Calculated properties

Q: What does r2SCAN ΔSCF on HSE06+D3(BJ) geometries give for a W atom (bonded to 5 Se at 2.47 to 2.54 Å; 3.0 Å from the defect's centre; 2.9 Å into the monolayer WSe2 from the other interface) at a Se vacancy with added 2 F (charge -2; 1.2 Å into the monolayer WSe2 from the interface) in a stack of a-HfO2-coated WSe2 monolayer (remark: atoms' shifts narrowly missed their lab check; one small model of the interface)?
A: The core-level W 4f binding-energy shift (relative to the same atom without the defect) is -1.27 eV.